Calculated properties

Within HSE06 on r2SCAN geometries, a Ga atom (bonded to 6 O; 2.97 Å from the defect) at interstitial H (charge -1; as a hydroxyl; nearest metals Ga at 2.5 Å, In at 2.6 Å, Ga at 2.7 Å, Ga at 3.0 Å and Ga at 3.1 Å) in amorphous ternary oxide containing indium and gallium in a mole ratio of 1 to 5 (remark: such values missed their lab check; a learned potential made the glass; metals trap two of the electrons, and in HSE06 such forms are almost never as stable as charge +1) is found to have a gallium-71 quadrupolar coupling C_Q of -9.4 MHz.